crystal & symmetry & theory & modulus of rigidity (G) [GPa] & Young's modulus [GPa] \\
\hline
Ca$_{2}$MnAl$_{3}$ & P6$_{3}$/mmc & r2SCAN meta-GGA & 51 & 118 \\
Al$_{3}$VO$_{7}$ & C2 & r2SCAN meta-GGA & 105 & 260 \\